Calculated properties

Crystal	Space group	System	Theory	Remark	Result
CoCdOS	-	(100) film, approximately 11 Å thick, indexed in the ordered unit cell, with Pb on the outermost Cd sites	DFT (PBEsol)	doubtful: the cells may differ in a second way, such as a distortion that only some of them made, so their differences needn't come from the stated change	DOS within ~0.2 eV of EF 0.559 states/eV per atom; spin polarisation in the vicinity of the Fermi level -76.11 %; largest local spin magnetic moment μ_spin 2.153 μ_B
Ag2Au9Sr3	C2/m, no. 12	neutral strontium monovacancy (16-fold site), simulation box of 28 atoms	DFT (PBEsol)	-	DOS within ~0.4 eV of EF 0.310 states/eV per atom
CuSbTe	Pnma, no. 62	-	DFT (r2SCAN)	-	mean atomic volume 28.4 Å³ per atom
TaIrCoAl	R3m	Zn substituting for Al, 1 in 8	DFT (r2SCAN)	doubtful	net spin magnetic moment per cell 0.260 μ_B; largest local spin magnetic moment μ_spin 1.671 μ_B
ZnCo2Zr	Fm-3m, no. 225	neutral antisite cobalt on the zirconium sublattice, simulation box of 32 atoms	DFT (r2SCAN)	-	average outward breathing displacement of the defect's nearest neighbours -0.145 Å; largest host-atom relaxation distance 0.145 Å
LiTl2TiCl6	R-3	(10-10) surface, 4.0 Å film	r2SCAN+rVV10	-	ionization energy 4.68 eV
VTiSrO5	C2/c, no. 15	-	PBEsol+DMFT	-	maximum long-time d-shell magnetic moment in the paramagnetic phase 0.927 μ_B; highest instantaneous on-site magnetic moment of the d electrons 1.573 μ_B
PtCa2P	Amm2, no. 38	(010) surface plane, slab thickness = 8.6 Å	hybrid DFT (HSE06)	-	work function Φ 2.88 eV
SrCaSi	F-43m	(110) surface, 7.8 Å film	evGW0@r2SCAN	-	computed smallest valence-to-conduction band gap at the same k-point 1.191 eV
W3VN4	Imm2, no. 44	-	SevenNet-l3i5 (machine-learned potential)	-	lowest zone-center optical phonon frequency (negative if imaginary) 48.75 cm⁻¹
Heusler SnCo2Hf	Fm-3m, no. 225	palladium replacing cobalt, 1 of 16 replaced	hybrid DFT (HSE06)	-	DOS within ~0.4 eV of EF 0.136 states/eV per atom; spin polarisation in the vicinity of the Fermi level 41.49 %; net spin magnetic moment per cell 17.01 μ_B; largest local spin magnetic moment μ_spin 1.498 μ_B
CsRbPtC2	P3m1	-	DFT (LDA)	-	computed smallest valence-to-conduction band gap at the same k-point 1.179 eV